Computed values

* diamond cubic Si (Fd-3m), interstitial Ta, charge +2, 3 unpaired electrons: GGA-PBEsol onsite force constant Φii of the tantalum atom along any direction 15.7 eV/Å²